α-cristobalite SiO2(101) with 4.9 single silanols per nm², band of the antisymmetric C-H stretch of CH3 bonded to N (the higher in wavenumber of 2 such; 6 modes per cell) at the reacting site after the step O-H* + SiMe2(NMe2)2 → O-SiMe(NMe2)2* + CH4, 1.6 nm² cell; rev-vdW-DF2 (remark: the product may have lower forms); mean length of the stretching bonds 1.102 Å
low-density non-crystalline InGaZnO4 (mass density 5.53 g/cm³), O atom (neighbours Ga at 1.83 Å (which has 4 O), Zn at 1.99 Å (4 O), In at 2.06 Å (4 O); 2.72 Å from the defect) at an O vacancy (charge +1; the missing O was bonded to 3 In; nearest metals In at 1.9 Å, In at 2.0 Å, In at 2.6 Å, Ga at 2.9 Å and In at 3.1 Å); HSE06 on r2SCAN geometries (remark: a learned potential made the glass; this form is never the stable one in HSE06); net s spin on the atom (in its PAW sphere) 0.006 electrons; net p spin on the atom (in its PAW sphere) 0.078 electrons